{"formula": "W₂Bi₃AsO₁₂", "sg": "P1", "xc": "r2SCAN meta-GGA", "κ_ph,a (300 K, r2SCAN BTE) [W m⁻¹ K⁻¹]": 2.45, "κ_lat,b (300 K, BTE, r2SCAN) [W m⁻¹ K⁻¹]": 2.45, "κ_ph ∥ c (300 K, BTE, r2SCAN) [W m⁻¹ K⁻¹]": 1.68, "κ-weighted median phonon MFP (r2SCAN, BTE, 300 K) [nm]": 12.2, "average LTC at room temperature excluding isotope scattering, from r2SCAN Boltzmann transport calculations [W m⁻¹ K⁻¹]": 2.16, "Γ_4ph/Γ_total of heat-carrying phonons at room temperature (r2SCAN, BTE) [%]": 10.1}
{"formula": "Cu₂SrGeSe₄", "sg": "Ama2", "xc": "r2SCAN meta-GGA", "κ_ph,a (300 K, r2SCAN BTE) [W m⁻¹ K⁻¹]": 1.44, "κ_lat,b (300 K, BTE, r2SCAN) [W m⁻¹ K⁻¹]": 1.00, "κ_ph ∥ c (300 K, BTE, r2SCAN) [W m⁻¹ K⁻¹]": 1.49, "κ-weighted median phonon MFP (r2SCAN, BTE, 300 K) [nm]": 30.8, "average LTC at room temperature excluding isotope scattering, from r2SCAN Boltzmann transport calculations [W m⁻¹ K⁻¹]": 1.32, "Γ_4ph/Γ_total of heat-carrying phonons at room temperature (r2SCAN, BTE) [%]": 6.8}